{"formula": "rhombohedral KRuO₃", "sg": "R3̄, #148", "xc": "DFT (r2SCAN)", "calculated Eg (direct) [eV]": 0.91}